Ca-Mg-Pd compound Ca₂MgPd₂ [Immm], (100) face, 10.8 Å thick film
functional: LDA
computed bandgap energy: 0.00 eV

Ti4Ir3 [P63/m]
functional: HSE06
computed bandgap energy: 0.00 eV

ScPtCu [I4mm], (100) surface, 5.0 Å film
functional: PBEsol
computed bandgap energy: 0.00 eV

BaSr2Au6 [P6/mmm], (10-10) surface, 21.4 Å film
functional: r²SCAN
computed bandgap energy: 0.00 eV